Computed values

WC gives tetragonal SrCuSeF (space group P4/nmm) (+2% uniaxial strain parallel to [110]) (remark: without LO-TO splitting) a top zone-centre optical mode of 313 cm^-1. PET-MAD-S 1.6 (machine-learned potential) gives monoclinic ZrWO4 (space group Pc) an isotropic shear modulus μ (Hill approximation) of 81.66 GPa, a VRH Young's modulus of 216.7 GPa, a frequency of the highest optical mode at Γ in the computed cell of 670.8 cm^-1, a ν_VRH of 0.327, a longitudinal acoustic velocity (polycrystalline average) of 6.118 km s⁻¹ and a transverse sound velocity vt of the polycrystalline aggregate of 3.101 km s⁻¹. r2SCAN gives rhombohedral Ga5In2As4Sb3 (space group R3m) a formation energy per atom of -0.29 eV/atom. PET-OMat-S (machine-learned potential) predicts that Nb4CSb2P (space group P-3m1) has a bulk elastic modulus of 148 GPa. r2SCAN predicts that hexagonal Mg2ZnTe3 (space group P63/mcm) (remark: without LO-TO splitting) has a top zone-centre optical mode of 278 cm^-1. r2SCAN gives tetragonal PbCdSn2Sb4 (space group I-4) a lowest Γ-point phonon frequency excluding acoustic modes (imaginary reported as negative) of 21.66 cm^-1. r2SCAN gives tetragonal Ti3Cu2 (space group I4/mmm) (external pressure of 2 GPa) a volume of 14.5 Å3/atom. PBEsol gives C40 titanium disilicide (space group P6222) (remark: without LO-TO splitting) a top zone-centre optical mode of 393 cm^-1.